- PdIn5 in P4/mmm, no. 123, uniaxially strained by -0.75% along [110]: LDA calculated E_gap 0.00 eV
- Ba2MnZnO2SeS in P3m1, no. 156, without spin polarization: r2SCAN a 4.033 Å, lattice constant c 24.06 Å, D_calc 5.272 g/cm3, avg. NN distance rNN 2.163 Å
- β-V2O5 in P21/m: rev-vdW-DF2 reciprocal of the direction-averaged inverse hole effective mass 2.525 mₑ
- VCoCd2 in P4/mmm, no. 123: PBEsol+DMFT largest long-lived d-shell local moment in the paramagnetic state 3.354 Bohr magnetons, largest instantaneous d-electron local moment 3.578 Bohr magnetons
- B4P3Bi in Amm2, no. 38: SevenNet-l3i5 (machine-learned potential) (remark: without LO-TO splitting) highest optical phonon frequency at Γ 831 1/cm
- Fe2CoNi9 in P4/mmm, no. 123: LDA net magnetization 1.03 μB/atom
- BaSiO3 in R-3m, no. 166: HSE06 calculated minimum vertical band gap 5.688 eV, Voigt–Reuss–Hill shear modulus 94.45 GPa, isotropic Young's modulus in the Voigt–Reuss–Hill (VRH) scheme 233.5 GPa, single-crystal elastic constant C11 272.7 GPa, single-crystal elastic constant C12 98.36 GPa, single-crystal elastic constant C13 42.19 GPa
- Co3PdNi4 in Pmm2: PET-OMat-S (machine-learned potential) (remark: without LO-TO splitting) highest optical phonon frequency at Γ 260 1/cm
- Sc2In2Sb3F3 in C2: PET-MAD-S 1.6+D3(BJ) (machine-learned potential) softest optical mode frequency at q = 0 (negative if unstable) 39.04 1/cm
- Pd5SnP in P4/mmm, no. 123: r2SCAN volume per atom 15.6 Å³/atom
- Sc2Zn2O5 in P-3m1, no. 164: RPA@r2SCAN (remark: doubtful: it includes the strain energy of another functional's geometry) enthalpy of formation -2.73 eV/atom
- ZrSe3 in P21/m, no. 11: LAK strong-absorption onset (α = 10 μm⁻¹) 1.891 eV, reflectance at 589 nm 30.90 %, real part of the complex refractive index at 589 nm 3.404, extinction coefficient at 589 nm 0.557, real part of the complex refractive index at 193 nm 1.756, extinction coefficient at 193 nm 2.139
- C14H4Se12 in P-1, no. 2: r2SCAN+D3(BJ) volume per atom 17.2 Å³/atom
- LiSc2BiO6 in R3, no. 146, -0.75% (0001) biaxial strain: r2SCAN E_strained − E_unstrained 1.111 meV per atom, average in-plane stress (σxx + σyy)/2 (tensile > 0) -2.046 GPa
- InAsS3Se in P1, no. 1: DD-RSH-CAM calculated E_gap 3.20 eV
- TaMoFe4 in P-3m1, no. 164, +2.4% (0001) biaxial strain: PBEsol (remark: doubtful) DOS within ~0.4 eV of EF 1.282 states/eV per atom, spin polarization around the Fermi energy -5.22 %, largest local magnetic moment (spin contribution) 1.341 Bohr magnetons, E_strained − E_unstrained 16.72 meV per atom, average in-plane stress (σxx + σyy)/2 (tensile > 0) 9.237 GPa